monoclinic ordered In0.625Ga0.375Se [Pm], S replacing Se (SSe) (site 8 of 8), dopant: S, 6.25% by r²SCAN+D3(BJ) (remark: doubtful: differences from other cells or methods may come from unequal k-meshes, smearings or other settings) => theoretical largest gap near E_F 0.900 eV, theoretical occupied-unoccupied gap 0.900 eV
monoclinic GaAlCuPt4La [P2/m] by PET-OMat-S (machine-learned potential) => bulk modulus B_0 129 GPa
Hf3MnIr2 [P4/mmm], (110) surface, 9.2 Å film by DFT-HSE06 => density of states N(E) averaged over approximately E_F ± 0.2 eV 0.253 states/eV per atom, spin polarisation of the electronic states near the Fermi level -2.91 %, maximum atom-resolved spin moment 4.215 Bohr magnetons
K2RuBr6 [Fm-3m], Se substituting for Br, 1 in 24 by TM => density of states N(E) averaged over approximately E_F ± 0.4 eV 0.387 states/eV per atom, spin polarisation of the electronic states near the Fermi level -64.37 %, M_tot per cell 5 Bohr magnetons, maximum atom-resolved spin moment 1.408 Bohr magnetons
YScAl2N4 [R3m], (11-20) surface, 6.2 Å film by DFT-HSE06 => average nearest-neighbor distance ⟨d_NN⟩ 1.966 Å, height difference between the highest and lowest nuclei in the film 5.315 Å, smallest interatomic separation 1.839 Å
hexagonal Ga3MnCa3Ge2 [P-62m] by DFT-PBEsol => bulk modulus B_0 62 GPa
AlB2-type VB2, La replacing vanadium (La_V), on 1 of 8 sublattice sites by WC => density of states N(E) averaged over approximately E_F ± 0.4 eV 0.481 states/eV per atom
monoclinic In6N2P3As [Cm], neutral In vacancy (VIn) (site 2 of 4), 36-atom supercell, elemental reference states by DFT-r2SCAN => formation enthalpy 2.92 eV
WV2O5N [Cmm2], close pair by DFT-HSE06 => density of states N(E) averaged over approximately E_F ± 0.4 eV 0.025 states/eV per atom, spin polarisation of the electronic states near the Fermi level 99.45 %, M_tot per cell 6 Bohr magnetons, maximum atom-resolved spin moment 1.510 Bohr magnetons
orthorhombic ordered In0.375Ga0.625P [Fmm2], Ge replacing Ga (GeGa) (site 1 of 4), on 1 of 10 sublattice sites by DFT (LDA) => theoretical largest gap near E_F 0.682 eV, theoretical occupied-unoccupied gap 0.000 eV
rhombohedral GaNiF6 [R-3], Ge replacing Ga (GeGa), on 1 of 4 sublattice sites by DFT (LDA) => density of states N(E) averaged over approximately E_F ± 0.4 eV 0.417 states/eV per atom, spin polarisation of the electronic states near the Fermi level -8.52 %, M_tot per cell 5.714 Bohr magnetons, maximum atom-resolved spin moment 1.781 Bohr magnetons
trigonal MoZrS4 [P-3m1], N replacing S (NS) (site 4 of 4), on 1 of 32 sublattice sites by BEEF-vdW => density of states N(E) averaged over approximately E_F ± 0.4 eV 0.239 states/eV per atom
trigonal ordered Hf0.6Ti0.4Se2 [P-3m1], N replacing Se (NSe) (site 3 of 5), on 1 of 30 sublattice sites by HSE06+D3(BJ) (remark: doubtful: it includes the strain energy of another functional's geometry) => substitution energy 1.08 eV
monoclinic Nb3AgO8 [Cm] by DFT-PBEsol => ε_s 34.4
rhombohedral Zn3MgSeTe3 [R3m], neutral Se-on-Te antisite (SeTe) (site 3 of 3), 32-atom supercell, elemental reference states by DFT-PBEsol => formation enthalpy -0.44 eV
tetragonal Zn4MgSr2Si3 [P-4m2], neutral N interstitial (N_i), 30-atom supercell, elemental reference states by r²SCAN+SOC (remark: doubtful: it includes the strain energy of another functional's geometry) => formation enthalpy -0.10 eV
Cd2HgSSe2 [P3m1], As substituting for Se (next to 1 Cd and 3 Hg), 1 in 8 by DFT-HSE06 (remark: doubtful) => theoretical largest gap near E_F 0.614 eV, M_tot per cell 0.000 Bohr magnetons, maximum atom-resolved spin moment 0.000 Bohr magnetons
D019 InNi3, Pt replacing Ni (PtNi), on 1 of 18 sublattice sites by MS1 (remark: doubtful) => M_tot per cell 7.733 Bohr magnetons
ZnSiO3 ilmenite, Mg replacing Zn (MgZn), on 1 of 14 sublattice sites by DFT-HSE06 => theoretical largest gap near E_F 6.033 eV, theoretical occupied-unoccupied gap 6.033 eV
α-cristobalite GeO2 [P41212], Ga substituting for Ge, 1 in 8 by OFR2 (remark: doubtful: it includes the strain energy of another functional's geometry) => substitution energy 2.03 eV
monoclinic Al8HfSc3 [Cm], neutral Al vacancy (VAl) (site 2 of 4), 36-atom supercell by DFT-PBEsol => density of states N(E) averaged over approximately E_F ± 0.4 eV 0.599 states/eV per atom
FePd6Au5 [Cmmm], (010) surface, 17.9 Å film by DFT-r2SCAN => surface energy σ 1.35 J/m²
rhombohedral InScTe2 [R3m], neutral Te vacancy (VTe) (site 1 of 2), 28-atom supercell by DFT-r2SCAN => average outward relaxation of the first-neighbor shell around the defect 0.167 Å, largest displacement of a host atom 0.904 Å
delta-WN [P-6m2], F substituting for N, 25% F by DFT-PBEsol => density of states N(E) averaged over approximately E_F ± 0.4 eV 0.438 states/eV per atom